| Crystal | System | Functional | Remark | Result |
|---|---|---|---|---|
| TiN(111) ending in a complete oxygen layer at the would-be nitrogen sites, with every third O atom bonded to H | reaction Ru(acac)2(CO)2 → Ru(acac)2(CO)* + CO (Ru(acac)2(CO)2 = bis(acetylacetonato)dicarbonylruthenium), in-plane cell area 1.62 nm², pressure of the gas 10 Pa | transition-state theory on rev-vdW-DF2//r²SCAN+rVV10 | this method missed its lab check on sticking probabilities; the saddle may be that of another motion; with estimated vibrations | log10 of the net rate per site in s⁻¹, ignoring competing reactions (150 °C) -19.4; log10 of the net rate per site in s⁻¹, ignoring competing reactions (250 °C) -17.0; log10 of the net rate per site in s⁻¹, ignoring competing reactions (350 °C) -15.3; log10 of the net rate per site in s⁻¹, ignoring competing reactions (450 °C) -14.0 |
| clean (111) surface of copper | reaction [C4H3S]* + HfCp(NMe2)3 → NMe2* + [C4H3S]Hf(C5H5)(NMe2)2* (HfCp(NMe2)3 = (cyclopentadienyl)tris(dimethylamido)hafnium) at a full inhibitor layer of thiophene (bound by thiophene → C4H3S* + ½ H2; 4.7 per nm²), less one molecule per cell,, in-plane cell area 1.48 nm², pressure of the gas 10 Pa | transition-state theory on optB88-vdW//r²SCAN+rVV10 | not checked against measurements; from a constrained structure, not a true saddle; the final products' energy is unknown; with estimated vibrations | log10 of the net rate per site in s⁻¹, ignoring competing reactions (150 °C) -22.2; log10 of the net rate per site in s⁻¹, ignoring competing reactions (250 °C) -18.4; log10 of the net rate per site in s⁻¹, ignoring competing reactions (350 °C) -15.9 |
| amorphous SiO2 with 4.1 OH/nm² | reaction O-H* + Ru(tmm)(CO)3 → O-Ru(CO)3(tmm·H)* (Ru(tmm)(CO)3 = tricarbonyl(trimethylenemethane)ruthenium) at a full inhibitor layer of phenylphosphonic acid (bound by PhPO3H2 + OH* → PC6H6O3* + H2O; 3.4 per nm²), in-plane cell area 1.45 nm², pressure of the gas 10 Pa | transition-state theory on optB88-vdW//r²SCAN+rVV10 | not checked against measurements; a surface atom is drawn up, over an unknown barrier; from a constrained structure, not a true saddle; one patch of a glass that a learned potential made; the final products' energy is unknown; the slab has a lower form; with estimated vibrations | log10 of the net rate per site in s⁻¹, ignoring competing reactions (150 °C) -50.5; log10 of the net rate per site in s⁻¹, ignoring competing reactions (250 °C) -41.2; log10 of the net rate per site in s⁻¹, ignoring competing reactions (350 °C) -34.8 |
| clean (110) surface of tungsten | reaction [C2H3O2]* + Hf(MeCp)2Me2 → Me* + [C2H3O2]Hf(MeCp)2Me* (Hf(MeCp)2Me2 = dimethylbis(methylcyclopentadienyl)hafnium) at a full inhibitor layer of acetic acid (bound by AcOH → C2H3O2* + ½ H2; 7.4 per nm²), in-plane cell area 1.48 nm², pressure of the gas 10 Pa | transition-state theory on r²SCAN+rVV10 | not checked against measurements; from a constrained structure, not a true saddle; the final products' energy is unknown; with estimated vibrations | log10 of the net rate per site in s⁻¹, ignoring competing reactions (150 °C) -77.5; log10 of the net rate per site in s⁻¹, ignoring competing reactions (250 °C) -63.3; log10 of the net rate per site in s⁻¹, ignoring competing reactions (350 °C) -53.7 |
| amorphous HfO2 with 6.7 OH/nm² | reaction Hf(NMe2)4 → HfC8H24N4(H)* (in which the surface's O-H bond parts, with what it took from the surface in brackets; Hf(NMe2)4 = tetrakis(dimethylamido)hafnium) at a full inhibitor layer of phenylphosphonic acid (bound by PhPO3H2 + OH* → PC6H5O3* + H* + H2O; 3.3 per nm²), less one molecule per cell,, in-plane cell area 1.19 nm², pressure of the gas 10 Pa | transition-state theory on HSE06-D3(BJ)//r²SCAN+rVV10 | not checked against measurements; from a constrained structure, not a true saddle; one patch of a glass that a learned potential made; the product can fall back, so it assumes a further step that takes 1 s; the top may be a constrained point on the way into the layer; with estimated vibrations | log10 of the net rate per site in s⁻¹, ignoring competing reactions (150 °C) -8.5; log10 of the net rate per site in s⁻¹, ignoring competing reactions (250 °C) -10.8; log10 of the net rate per site in s⁻¹, ignoring competing reactions (350 °C) -12.4 |
| clean (0001) surface of ruthenium | reaction [C8H18O3P]H* + Ru(EtCp)2 → [C8H18O3P]Ru(EtCp)* + EtCpH (Ru(EtCp)2 = bis(ethylcyclopentadienyl)ruthenium) at a full inhibitor layer of octylphosphonic acid (bound by OctPO3H2 → PC8H18O3* + ½ H2; 5.7 per nm²), less one molecule per cell,, in-plane cell area 1.57 nm², pressure of the gas 10 Pa | transition-state theory on r²SCAN+rVV10 | not checked against measurements; a higher saddle may lie on the way; a product has no bond to the surface, and might desorb; an inhibitor lifts off the surface, over an unknown barrier; an unconfirmed saddle; the product can fall back, so it assumes a further step that takes 1 s; the reference layer relaxed to a lower form; the separated products may be too high; with estimated vibrations | log10 of the net rate per site in s⁻¹, ignoring competing reactions (150 °C) -40.9; log10 of the net rate per site in s⁻¹, ignoring competing reactions (250 °C) -35.5; log10 of the net rate per site in s⁻¹, ignoring competing reactions (350 °C) -29.4 |
| clean (110) surface of molybdenum | reaction InCp → C5H4In* + H* (by C-H scission; InCp = (cyclopentadienyl)indium) at a full inhibitor layer of butanethiol (bound by BuSH → C4H9S* + ½ H2; 5.9 per nm²), in-plane cell area 1.54 nm², pressure of the gas 10 Pa | transition-state theory on rev-vdW-DF2//r²SCAN+rVV10 | not checked against measurements; from a constrained structure, not a true saddle; the inhibitors move aside, over an unknown barrier; the top may be a constrained point on the way into the layer; with estimated vibrations | log10 of the net rate per site in s⁻¹, ignoring competing reactions (150 °C) -36.5; log10 of the net rate per site in s⁻¹, ignoring competing reactions (250 °C) -29.6; log10 of the net rate per site in s⁻¹, ignoring competing reactions (350 °C) -24.8 |
| β-Si3N4(0001) functionalized with Si-H (6.0 nm⁻²) and NH (6.0 nm⁻²) | reaction Si-H* + MoF6 → Si-F* + MoHF5, in-plane cell area 1.50 nm², pressure of the gas 10 Pa | transition-state theory on rev-vdW-DF2//r²SCAN+rVV10 | this method missed its lab check on sticking probabilities; includes a rearrangement of the surface; the adsorbed molecule has a nearly broken bond | log10 of the net rate per site in s⁻¹, ignoring competing reactions (150 °C) -7.3; log10 of the net rate per site in s⁻¹, ignoring competing reactions (250 °C) -5.4; log10 of the net rate per site in s⁻¹, ignoring competing reactions (350 °C) -4.5; log10 of the net rate per site in s⁻¹, ignoring competing reactions (450 °C) -3.9 |